Calculated properties

Within r²SCAN-D4//rev-vdW-DF2, gaseous MgC12H20N2 in the saturated vapor over solid Mg2(C8H11N2)2(tBu)2 (C8H11N2 has SMILES CC(C)N=Cc1ccc[n-]1) (molecular crystal, space group P-1, 1 formula unit per primitive cell) (remark: the same calculation in rev-vdW-DF2 missed its lab check on differences between like compounds; melting and decomposition are ignored; this method overstates metal-organics' vapor pressures, on average over tenfold) is found to have a mole fraction at the temperature giving a vapor pressure of 1 Torr of 0.29. Within PBE0-D4//rev-vdW-DF2, gaseous PbC9H25NOSi2 in the saturated vapor over solid Pb2(hmds)2(OiPr)2 (molecular crystal, space group P-1, 1 formula unit per primitive cell) (remark: the same calculation in rev-vdW-DF2 missed its lab check on differences between like compounds; melting and decomposition are ignored; this method overstates metal-organics' vapor pressures, on average over tenfold) is found to have a mole fraction at the temperature giving a vapor pressure of 1 Torr of 0.0023.